First-principles data

LaMnAsTe (I-4m2, #119) by HSE06 -> calculated direct band gap 0.65 eV, calculated Eg^SOC 0.33 eV
Ti3V2Co2B12 (Immm, #71) by r2SCAN -> calculated band-gap energy 0.00 eV
TeSe2 (P31) by r2SCAN+D4 -> calculated direct band gap 0.63 eV
CoCrZrO5 (P21/c, #14) by r2SCAN+U -> maximum atomic magnetic moment μ_max 2.41 μB, volume magnetization μ0M 0.00 T, energy advantage of parallel spin alignment over the best alternative arrangement -1 meV per magnetic atom
Ga4AlAs5 (I-4m2, #119) by r2SCAN -> shear modulus of elasticity 47 GPa, Young's modulus 117 GPa
MnBe2 (Fd-3m, #227), (211)-oriented surface by r2SCAN -> surface formation energy 2.73 J m⁻²
Nb8Fe7IrSb8 (R3m, #160) by r2SCAN -> volume 18.0 Å³ per atom
Li3MgMn4SiAs3 (Pmm2, #25) by r2SCAN -> total magnetic moment per atom 0.00 μB per atom
cubic TlMnCl3 by r2SCAN+U+rVV10 -> shear modulus of elasticity 20 GPa, Young's modulus 53 GPa
CrCoIrPdPtZn3 (P4/nmm, #129) by r2SCAN -> crystallographic density Dx 12.26 g/cm^3, energy relative to competing phases 72 meV/atom, E_coh 4.02 eV atom⁻¹, density of states at the Fermi level 0.38 per eV per atom
Mg4NiO5 (I4/m, #87) by r2SCAN -> ΔEf -2.62 eV atom⁻¹
NdCoO3 (R-3c, #167), spin-restricted by r2SCAN+U -> ΔEf -2.50 eV atom⁻¹
Ni3BeSi4 (P-1, #2) by r2SCAN -> ΔEf -0.37 eV atom⁻¹
HgGa2S2 (P63/mmc) by r2SCAN+rVV10 -> crystallographic density Dx 5.70 g/cm^3, energy relative to competing phases 37 meV/atom, E_coh 3.17 eV atom⁻¹
CoBrF (Pmn21, #31) by HSE06 -> calculated band-gap energy 3.15 eV
Cu15O12(AsO4)2 (P-1) by HSE06 -> calculated band-gap energy 1.96 eV